- a free-standing (010) film of 6 cation layers cut from polar orthorhombic (Pca21) HfO2, polar axis c, with 3 H2O taken up on each face per 26 Å² cell: r2SCAN+rVV10 (remark: not checked against measurements; some molecules are loosely bound and turn easily; sensitive to the arrangement of H) average cation Bader charge in cation layer 1 (counted from the surface with the higher vacuum level) 2.66 e, average cation Bader charge in cation layer 2 (counted from the surface with the higher vacuum level) 2.66 e, average cation Bader charge in cation layer 3 (counted from the surface with the higher vacuum level) 2.66 e, average cation Bader charge in cation layer 4 (counted from the surface with the higher vacuum level) 2.66 e, average cation Bader charge in cation layer 5 (counted from the surface with the higher vacuum level) 2.66 e, average cation Bader charge in cation layer 6 (counted from the surface with the higher vacuum level) 2.66 e
- slab model of the orthorhombic Pca21 Hf0.5Zr0.5O2 (111) surface (free-standing, 6 cation layers), spontaneous polarization along c, Hf/Zr/Hf/Zr plane sequence, bare slab: r2SCAN+rVV10 (remark: not checked against measurements) mean cation Bader charge Q_B in cation layer 1 from the positively polarised surface 2.64 e, mean cation Bader charge Q_B in cation layer 2 from the positively polarised surface 2.67 e, mean cation Bader charge Q_B in cation layer 3 from the positively polarised surface 2.67 e, mean cation Bader charge Q_B in cation layer 4 from the positively polarised surface 2.67 e, mean cation Bader charge Q_B in cation layer 5 from the positively polarised surface 2.68 e, mean cation Bader charge Q_B in cation layer 6 from the positively polarised surface 2.64 e
- free-standing (010) slab of monoclinic (P21/c) ZrO2 with 6 cation layers, H2O coverage of 3 per 27 Å² on each side: r2SCAN+rVV10 (remark: not checked against measurements) average Bader charge per cation in cation layer 1 from each surface, both sides averaged 2.70 e, average Bader charge per cation in cation layer 2 from each surface, both sides averaged 2.67 e, average Bader charge per cation in cation layer 3 from each surface, both sides averaged 2.67 e